* Cu1 Mg2 O8 Ta2 (C2/c): DFT (r2SCAN) μ_0M_s 0.081 T
* CrPS (P213): DFT (r2SCAN) μ_0M_s 0.71 T